{"formula": "SnPt3SSe7", "sg": "P3m1", "case": "neutral Pt vacancy (site 1 of 3), 36-atom cell, from the pure elements", "xc": "r2SCAN+D3(BJ)", "defect formation enthalpy ΔH_f [eV]": 3.56}
{"formula": "V-Pd-Ni compound VPdNi4", "sg": "F-43m", "case": "point defect N_i⁰, 24-atom cell, from the pure elements", "xc": "PET-OMat-S (machine-learned potential)", "defect formation enthalpy ΔH_f [eV]": 0.65}